Calculated properties

Zr2Mo2C3Si (No. 186), point defect Al_Si, 16.7% Al substitution by r2SCAN meta-GGA → density of states within about 0.4 eV of the Fermi energy 0.341 states/eV per atom
L12 PtNi3 (Pm-3m), (111) surface, 6.3 Å film by r2SCAN meta-GGA (remark: doubtful: it includes the strain energy of another functional's geometry) → γ_surf 1.84 J m-2
wurtzite MgTe(11-20) slab, 9.1 Å thick layer by PET-MAD-S 1.6 (machine-learned potential) → γ_surf 0.34 J m-2
SiC (Pmma), (100) surface, 9.0 Å film by PBEsol+D3 → IP 4.34 eV [experiment: SiC (cubic, F-43m): ionisation energy = 7 eV (photoemission threshold)]
PtNi2, (110)-oriented slab, thickness ≈ 8 Å, indexed as {100} in the underlying cubic cell, Fe substituted for the outermost Pt by DFT (PBEsol) → net magnetic moment μ 0.99 μB/atom
Ge4SSeTe2 (Pm), Cl substituting for Se, 1 in 4 by PET-OMAD-S (machine-learned potential) → substitutional energy 0.06 eV
BeBr2 (No. 72), point defect V_Br^{×}, Br-rich limit, 30-atom supercell by r2SCAN meta-GGA (remark: doubtful: it includes the strain energy of another functional's geometry) → defect formation enthalpy ΔHf 3.80 eV
V6HgGe (No. 200), point defect Ge_Hg^{×}, 32-atom host supercell, chemical potentials taken from the elemental phases by PET-OMat-S (machine-learned potential) → defect formation enthalpy ΔHf -2.31 eV
PbCdSSe (No. 156), point defect Bi_Cd, site fraction 1/9 by r2SCANh (remark: doubtful) → total magnetization of the cell 1 Bohr magnetons
Pt2PBr (No. 160), 2D slab, 3 ML by DFT (PBE) (remark: doubtful) → electron affinity 5.19 eV
WRuO4(0 1 0) slab (No. 65), 3.4 Å thick layer by DFT (PBEsol) → ⟨dNN⟩ 1.937 Å, extent of the slab's atomic coordinates along the surface normal 2.601 Å, shortest nearest-neighbor distance 1.905 Å
Al2SbAs (No. 99), 2D slab, 1 ML by PBE+D3(BJ) → ⟨dNN⟩ 2.604 Å, thickness between the outermost atoms 3.384 Å, length of lattice vector a 4.066 Å